Simulation summary

Na3SeO4F (space group I4/mcm); HSE06 hybrid DFT; calculated VBM–CBM gap 5.7 eV
AuAl3In2Se8 (space group #81); evGW0@r²SCAN; calculated VBM–CBM gap 1.5 eV
PbNbNO2 (space group #123); rSCAN; calculated VBM–CBM gap 0.2 eV
Ca2ScAgS4 (space group #10), +1.2% uniaxial strain along [100]; HSE06 hybrid DFT; calculated VBM–CBM gap 1.6 eV
RbAg2TlSe2 (space group #12); r2SCAN meta-GGA; calculated VBM–CBM gap 0.7 eV
Cu2CdGeSe2Te2 (space group #1), P1 order with 50% unlike pairs; r2SCAN meta-GGA; calculated VBM–CBM gap 0.0 eV
MgIrSn2 (space group #63); HSEsol; calculated VBM–CBM gap 0.0 eV
Cd2Be3Te5 (space group #119); HSE12s; calculated VBM–CBM gap 2.5 eV
WTl2OF5 (space group #107); DFT-LDA; calculated VBM–CBM gap 0.0 eV
Cd2Hg4S3Se3 (space group #156); HSE12s; calculated VBM–CBM gap 0.5 eV
Ti9Al3C2N (space group #164), -1.2% biaxial strain in the (10-10) plane; rMS-RPBEl; calculated VBM–CBM gap 0.0 eV
YbNi2As2 (space group #139), +2% biaxial strain in the (100) plane; HSE06 hybrid DFT; calculated VBM–CBM gap 0.0 eV
Zn8AlGa (space group C2/m), -1.5% biaxial strain in the (001) plane, other dimensions held; r²SCAN+D4; calculated VBM–CBM gap 0.0 eV
ZnTiF6 (space group #225), at 4 GPa; evGW0@r²SCAN (remark: doubtful: the step to a band edge, which was taken from another method's bands, may not hold here); calculated VBM–CBM gap 10.1 eV
KAg2PCl6 (space group #146), +1% biaxial strain in the (0001) plane; vdW-DF2; calculated VBM–CBM gap 2.3 eV
monoclinic HfO2; HSE06@PBE; calculated VBM–CBM gap 5.9 eV [experiment: band gap = 5.8 eV (monoclinic)]
BaYGe2 (space group Cmcm); HSE12s; calculated VBM–CBM gap 0.0 eV
Sr2AsI (space group R-3m); GLLB-SC; calculated VBM–CBM gap 3.3 eV
AlO (space group #44); PBE0; calculated VBM–CBM gap 3.9 eV
ordered Mo0.5W2.5Ir2Ni (space group #8), -1.2% biaxial strain in the (001) plane; DFT (PBEsol); calculated VBM–CBM gap 0.0 eV
baddeleyite-type TiO2 (space group P21/c); HSE06 hybrid DFT; calculated VBM–CBM gap 3.9 eV [experiment: TiO2 (phase not stated): band gap = 3.2 eV (bulk)]
BaC4O4 (space group #141); MS0; calculated VBM–CBM gap 4.6 eV
C2H4Sb4 (space group Cc); MS-B86bl; calculated VBM–CBM gap 1.0 eV
C2I4O2Pt2 (space group #15), +1.6% biaxial strain in the (010) plane; sX-LDA; calculated VBM–CBM gap 2.1 eV